First-principles data

According to r2SCAN meta-GGA, Ba3SrIr2O9 (P-3m1) has an electric field gradient V_zz at Ir of -3.79 ×10²¹ V/m² and an asymmetry parameter of the electric field gradient at Ir of 0.00.